DFT results

tetragonal BaTiO₃, neutral O vacancy (2-fold site), 40-atom cell by DFT-r2SCAN => total spin moment m_s of the cell 1.997 μB, max. atomic spin moment m_s 0.161 μB
full-Heusler TaFe2Al in Fm-3m, Au substituting for Fe, 1 in 16 by revTPSS (remark: doubtful: the moment doesn't fit the electron count, so bands are partly filled on this k-mesh) => total spin moment m_s of the cell 2.087 μB, max. atomic spin moment m_s 0.753 μB
C6 Si5 Sn1 in P3m1, no. 156, neutral C vacancy (site 3 of 6), 36-atom cell by DFT-r2SCAN (remark: doubtful) => total spin moment m_s of the cell 0.408 μB, max. atomic spin moment m_s 0.041 μB
Sr2HfTiO6 in I4/m, N substituting for O (6-fold site), 16.7% N by DFT-PBEsol => total spin moment m_s of the cell 1 μB
Al1 As1 in I-4m2, no. 119, neutral As vacancy, under +1.5% of biaxial strain in the (001) plane, 32-atom cell by DFT-PBE => total spin moment m_s of the cell 0.981 μB, max. atomic spin moment m_s 0.038 μB
Cd1 Mg1 O4 Zn2 in P3m1, no. 156, Cu atom occupying a Zn lattice site (site 1 of 2), 1 in 8 by AM05 => total spin moment m_s of the cell 1 μB, max. atomic spin moment m_s 0.532 μB
Ga1 In1 S2 in Pmn2₁, no. 31, neutral In vacancy, 32-atom cell by DFT (LDA) (remark: doubtful: the moment doesn't fit the electron count, so bands are partly filled on this k-mesh) => total spin moment m_s of the cell 0.606 μB, max. atomic spin moment m_s 0.225 μB
Al1 In1 Se1 Te1 in P3m1, no. 156, Cd atom occupying an In lattice site (next to 1 Al and 3 Te), 1 in 8 by DFT-r2SCAN (remark: doubtful: the moment doesn't fit the electron count, so bands are partly filled on this k-mesh) => total spin moment m_s of the cell 0.556 μB, max. atomic spin moment m_s 0.107 μB
B1 N1 in P-6m2, no. 187, O atom occupying a N lattice site (site 1 of 2), 1 in 18 by rev-vdW-DF2 (remark: doubtful: the moment doesn't fit the electron count, so bands are partly filled on this k-mesh) => total spin moment m_s of the cell 0.875 μB, max. atomic spin moment m_s 0.068 μB
Cr1 Si1 Te3, neutral antisite Si on the Cr sublattice in a sheet, 30-atom cell by DFT-r2SCAN (remark: doubtful: the moment doesn't fit the electron count, so bands are partly filled on this k-mesh) => total spin moment m_s of the cell 14.5 μB, max. atomic spin moment m_s 3.330 μB
Au1 Ge4 K3 in Pmmn, no. 59, neutral antisite Au on the Ge sublattice (site 2 of 2), 32-atom cell by DFT-r2SCAN => total spin moment m_s of the cell 1.002 μB, max. atomic spin moment m_s 0.112 μB
AlBN2, Si substituting for B in a sheet, 1 in 8 by DFT (LDA) => total spin moment m_s of the cell 1 μB, max. atomic spin moment m_s 0.117 μB
Al1 Ga1 O3 in R32, no. 155, neutral Al vacancy, 40-atom cell by PBEsol+D3 => total spin moment m_s of the cell 3 μB, max. atomic spin moment m_s 0.365 μB
Nb1 O10 Ta1 V2 in Pm, no. 6, neutral O vacancy (site 8 of 8), 28-atom cell by DFT-PBE (remark: doubtful) => total spin moment m_s of the cell 2 μB
Mo1 Se4 W1 in Pmma, no. 51, neutral antisite Mo on the Se sublattice (next to 2 Mo and 1 W), 24-atom cell by DFT (LDA) => total spin moment m_s of the cell 1.999 μB, max. atomic spin moment m_s 1.420 μB
Mg3 Mn1 O6 Zn2 in P3m1, no. 156, neutral antisite Mg on the Zn sublattice (site 2 of 2), 36-atom cell by HSE03 (remark: not the ground state) => total spin moment m_s of the cell 15 μB, max. atomic spin moment m_s 4.012 μB
In1 N4 Y3 in R-3m, no. 166, Cd atom occupying an Y lattice site (site 1 of 2), 1 in 12 by DFT-r2SCAN => total spin moment m_s of the cell 0.996 μB, max. atomic spin moment m_s 0.103 μB
tetragonal SrTiO₃, Br atom occupying an O lattice site (4-fold site), 16.7% Br by SCAN => total spin moment m_s of the cell 1 μB, max. atomic spin moment m_s 0.455 μB
O8 Ti3 W1 in Cmmm, no. 65, vanadium atom occupying a Ti lattice site (site 1 of 2), 1 in 6 by DFT-HSE06 => total spin moment m_s of the cell 5 μB, max. atomic spin moment m_s 1.572 μB
SiC4 in R3m, N substituting for C (site 8 of 8), 1 in 32 by HSE06+D3(BJ) (remark: doubtful) => total spin moment m_s of the cell 0.000 μB, max. atomic spin moment m_s 0.000 μB
willemite-II Si₃N₄, neutral Si vacancy, 28-atom cell by DFT-PBEsol => total spin moment m_s of the cell 4 μB
Mg2 O3 Zn1 in P-6m2, no. 187, Cu atom occupying a Mg lattice site (site 2 of 3), 25% Cu by PBE+U => total spin moment m_s of the cell 1 μB, max. atomic spin moment m_s 0.753 μB
Ta2O5 in Cmmm, neutral Ta vacancy, 28-atom cell by optB86b-vdW (remark: doubtful: the moment doesn't fit the electron count, so bands are partly filled on this k-mesh) => total spin moment m_s of the cell 1.731 μB, max. atomic spin moment m_s 0.802 μB
NaSrAs in P-62m, neutral Na vacancy, 27-atom cell by PBE+D3(BJ) (remark: doubtful: the moment doesn't fit the electron count, so bands are partly filled on this k-mesh) => total spin moment m_s of the cell 0.768 μB, max. atomic spin moment m_s 0.181 μB
Au2 Ba1 O4 in I4₁/a, no. 88, neutral Ba vacancy, 28-atom cell by PBE+D3(BJ) => total spin moment m_s of the cell 2.001 μB, max. atomic spin moment m_s 0.111 μB
Ag6 As4 Na3 P2 Sc3 in P321, no. 150, neutral As vacancy (next to 6 Ag and 3 Na), 36-atom cell by DFT (LDA) (remark: doubtful) => total spin moment m_s of the cell 0.972 μB, max. atomic spin moment m_s 0.082 μB
Ba2 Hf1 O6 Zr1 in P4/mmm, no. 123, Sc atom occupying a Hf lattice site, 1 in 4 by DFT-r2SCAN (remark: doubtful: the moment doesn't fit the electron count, so bands are partly filled on this k-mesh) => total spin moment m_s of the cell 0.747 μB, max. atomic spin moment m_s 0.069 μB
rhombohedral perovskite KNbO₃, Zr atom occupying a Nb lattice site, 1 in 7 by DFT-PBE => total spin moment m_s of the cell 0.998 μB, max. atomic spin moment m_s 0.065 μB
Fe1 O3 P1 in R3m, no. 160, neutral P vacancy, 40-atom cell by DFT-PBEsol => total spin moment m_s of the cell 3 μB, max. atomic spin moment m_s 3.743 μB
marcasite-type OsAs₂, Co atom occupying an Os lattice site, under +0.5% of biaxial strain in the (010) plane, 1 in 8 by DFT-PBEsol => total spin moment m_s of the cell 0.967 μB, max. atomic spin moment m_s 0.653 μB
Cd1 F6 Sn1 in R-3, no. 148, In atom occupying a Cd lattice site, 1 in 4 by DFT-PBEsol (remark: doubtful) => total spin moment m_s of the cell 0.010 μB, max. atomic spin moment m_s 0.002 μB
In1 O7 Sc1 Si2 in C2, no. 5, Mg atom occupying an In lattice site, 1 in 4 by DFT-r2SCAN => total spin moment m_s of the cell 1 μB, max. atomic spin moment m_s 0.149 μB